Calculations on CrSbSe3 (space group Pnma, No. 62) (T = 600 K) with r2SCAN+rVV10 yield a median vg (heat carriers, lowest-κ direction) of 1.3 km s⁻¹ and a median relaxation time of heat-carrying phonons along the lowest-κ direction of 11 ps.
With r2SCAN + SOC, we obtain for Na6WP4 (sodium tungsten phosphide) (space group P63mc, No. 186) (remark: The undoped crystal's own electrons and holes change the coefficient by 10 μV/K or more up to 10¹⁸ per cm³ at 900 K, and the second set's often at heavier doping and lower temperature too. Those values hang on the gap, and on giving electrons and holes the same relaxation time. r2SCAN usually makes a gap too narrow. HSE06 gives these bands a gap of 1.80 eV) an equilibrium electron-hole pair density of the undoped crystal at 900 K of 1.3e+17 cm^-3.
Calculations on Na4MgGe2Se6 (space group C2) with r²SCAN yield a highest polar longitudinal optical phonon frequency of 323 cm⁻¹.
Calculations on MnGaAlO4 (manganese gallium aluminum oxide) (space group Cmcm, No. 63) with r2SCAN+U yield an average phonon frequency of the Mn atoms of 189 cm⁻¹, an average phonon frequency of the Ga atoms of 243 cm⁻¹, an average phonon frequency of the Al atoms of 464 cm⁻¹ and an average phonon frequency of the O atoms of 470 cm⁻¹.
With HSE06 + SOC, we obtain for holes in CaPbO3 (calcium lead oxide) (space group Pnma, No. 62) a S (300 K, doping 1e+18 cm⁻³) of 576 uV/K, a S (300 K, doping 1e+19 cm⁻³) of 381 uV/K, a S (300 K, doping 1e+20 cm⁻³) of 217 uV/K and a S (300 K, doping 1e+21 cm⁻³) of 108 uV/K.
Calculations on SnO (tin oxide) (space group Cmce, No. 64) with r2SCAN+rVV10 yield a spontaneous polarisation of 0.0 μC/cm².
Calculations on BaYAgTe3 (space group Cmcm) (at 300 K) with r2SCAN+rVV10 yield a frequency ω at which the normalized cumulative κL of 100 nm grains reaches 50% of 38 cm⁻¹ and a frequency ω at which the normalized cumulative κL of 100 nm grains reaches 90% of 98 cm⁻¹.
With HSE06 + SOC, we obtain for AgCuAl2Te4 (silver copper aluminum telluride) (space group I-42m, No. 121) a 900 K thermoelectric power (TEP) without doping of -377 uV/K.
Calculations on Ag2MgO4 (silver magnesium oxide) (space group I41/a, No. 88) with r²SCAN (remark: has imaginary modes) yield a largest imaginary phonon frequency of -63 cm⁻¹, a maximum phonon frequency of 650 cm⁻¹ and a highest Γ-point LO phonon wavenumber of 650 cm⁻¹.
Calculations on SrLa2F8 (strontium lanthanum fluoride) (space group Cm, No. 8) with r²SCAN yield a highest polar longitudinal optical phonon frequency of 457 cm⁻¹.
With r²SCAN, we obtain for Dy2OS2 (space group P21/c, No. 14) (T = 300 K) a frequency ω at which the normalized cumulative κL of 100 nm grains reaches 50% of 55 cm⁻¹ and a frequency ω at which the normalized cumulative κL of 100 nm grains reaches 90% of 160 cm⁻¹.
With r2SCAN+U, we obtain for BaCe2O4 (barium cerium oxide) (space group Pnma, No. 62) a maximum phonon frequency of 542 cm⁻¹, a highest Γ-point LO phonon wavenumber of 542 cm⁻¹, a centroid of the phonon DOS of 228 cm⁻¹, a Debye temp. (from avg. phonon frequency) of 437 K, a largest phonon band gap of 31 cm⁻¹ and a zero-point vibrational energy of 42.3 meV per atom.
Calculations on SrB5O7F3 (space group Cmc21, No. 36) with r²SCAN yield a mean Sr on-site force constant of 131 N/m, a mean B on-site force constant of 601 N/m, a mean O on-site force constant of 465 N/m and a mean F on-site force constant of 204 N/m.
With r²SCAN, we obtain for WO2(TeO3) (space group Cc, No. 9) (remark: signs depend on the cell's orientation) a piezoelectric charge coefficient d31 of 8.9 pC/N, a piezoelectric charge coefficient d32 of -2.5 pC/N, a piezoelectric charge coefficient d33 of 17.0 pC/N and a piezoelectric charge coefficient d35 of 11.2 pC/N.
With r²SCAN, we obtain for BaNbSbO6 (space group P-31c) a static dielectric constant of 14.4.
With HSE, we obtain for Ag2OF3 (space group P-1, No. 2) an ion-clamped dielectric constant of 4.32, a real part of the refractive index of 2.08, a birefringence of 0.599, a normal-incidence reflectivity from ε∞ of 0.123 and an electronic polarizability of 10.3 Å³ per formula unit.
Calculations on LaGaOS2 (space group Pca21, No. 29) (T = 600 K) with r²SCAN yield an a-axis lattice thermal conductivity of 2.7 W m-1 K-1, a lattice thermal conductivity along the b axis of 1.5 W m-1 K-1 and a κ_lat (c axis) of 3.4 W m-1 K-1.
Calculations on RhSeF (space group C2/m, No. 12) (T = 300 K) with r2SCAN+rVV10 yield a frequency ω at which the normalized cumulative κL of 100 nm grains reaches 50% of 84 cm⁻¹ and a frequency ω at which the normalized cumulative κL of 100 nm grains reaches 90% of 165 cm⁻¹.
With r²SCAN, we obtain for CuZnPtO4 (copper zinc platinum oxide) (space group Imma, No. 74) (T = 600 K) a cubic anharmonicity of the forces at classical thermal amplitudes as a percentage of the harmonic term of 21, a percentage of the inverse lifetime of heat-carrying phonons due to four-phonon collisions of 10 and a coherences' conductivity κC as a percentage of total lattice thermal conductivity of 3.
Calculations on ZnPtF6 (zinc platinum fluoride) (space group R-3, No. 148) (T = 300 K) with r²SCAN yield a cubic anharmonicity of the forces at classical thermal amplitudes as a percentage of the harmonic term of 17, a percentage of the inverse lifetime of heat-carrying phonons due to four-phonon collisions of 9 and a coherences' conductivity κC as a percentage of total lattice thermal conductivity of 4.
With r²SCAN, we obtain for PrRuSi2 (space group P21/m) an average phonon frequency of the Pr atoms of 117 cm⁻¹, an average phonon frequency of the Ru atoms of 189 cm⁻¹ and an average phonon frequency of the Si atoms of 299 cm⁻¹.
With r2SCAN+U, we obtain for NiTi2O5 (space group Cmcm) (at 300 K) an a-axis lattice thermal conductivity of 9.4 W m-1 K-1, a lattice thermal conductivity along the b axis of 8.7 W m-1 K-1 and a κ_lat (c axis) of 8.7 W m-1 K-1.
With HSE06 + SOC, we obtain for holes in Ba3SrSi8O8N8 (space group P1) a largest ratio of power factor to scattering time at 300 K of 3.7 ×10¹⁰ W/(m K² s), a largest ratio of power factor to scattering time at 600 K of 8.5 ×10¹⁰ W/(m K² s) and a largest ratio of power factor to scattering time at 900 K of 14 ×10¹⁰ W/(m K² s).
Calculations on La2PdO4 (lanthanum palladium oxide) (space group P4/ncc, No. 130) with r²SCAN yield a vib. free energy (50 K) of 51 meV per atom, a vib. free energy (100 K) of 49 meV per atom, a vib. free energy (200 K) of 36 meV per atom, a vib. free energy (298 K) of 15 meV per atom, a vib. free energy (600 K) of -90 meV per atom and a vib. free energy (1000 K) of -286 meV per atom.
Calculations on Sr3ZnPdO6 (space group R-3c) with r²SCAN (remark: without LO-TO splitting) yield a top zone-centre optical mode of 610 cm⁻¹.
With r²SCAN, we obtain for BaSr4Au2O8 (barium strontium gold oxide) (space group I4/mmm, No. 139) (T = 300 K) a frequency ω at which the normalized cumulative κL of 100 nm grains reaches 50% of 65 cm⁻¹ and a frequency ω at which the normalized cumulative κL of 100 nm grains reaches 90% of 257 cm⁻¹.
Calculations on CuPdTeO6 (space group C2/c, No. 15) (T = 600 K) with r²SCAN yield a median heat-carrier speed in the most thermally conductive direction of 2.5 km s⁻¹ and a median lifetime of heat-carrying phonons along the direction of highest thermal conductivity of 4.6 ps.
With r2SCAN+U, we obtain for alpha-NaMnO2 (space group C2/m) (at 600 K) a median heat-carrier speed in the most thermally conductive direction of 3.7 km s⁻¹ and a median lifetime of heat-carrying phonons along the direction of highest thermal conductivity of 1.4 ps.
Calculations on CaAl2Si2 (calcium aluminum silicide) (space group P-3m1, No. 164) with r²SCAN yield a Δa/a (%) per 1% ΔV/V of 0.28 and a linear strain along c (%) per 1% increase in volume of 0.44.
Calculations on holes in Bi3O4Cl (space group C2/c, No. 15) with r2SCAN + SOC yield a largest ratio of power factor to scattering time at 300 K of 7.5 ×10¹⁰ W/(m K² s), a largest ratio of power factor to scattering time at 600 K of 13 ×10¹⁰ W/(m K² s) and a largest ratio of power factor to scattering time at 900 K of 15 ×10¹⁰ W/(m K² s).
With HSE06 + SOC, we obtain for holes in AlSiTe (space group R-3m, No. 166) a largest ratio of power factor to scattering time at 300 K of 4.0 ×10¹⁰ W/(m K² s), a largest ratio of power factor to scattering time at 600 K of 11 ×10¹⁰ W/(m K² s) and a largest ratio of power factor to scattering time at 900 K of 18 ×10¹⁰ W/(m K² s).
Calculations on NH4Be2(BO3)F2 (space group R3, No. 146) with r2SCAN+rVV10 yield a dNN(N–H) of 1.01 Å, a dNN(B–O) of 1.37 Å and a dNN(Be–F) of 1.50 Å.